Computed values

| compound | case | theory | net spin moment [μB/atom] |
|---|---|---|---|
| tetragonal ZnV₂O₄ | under an applied pressure of 6 GPa | AM05 | 0.0 |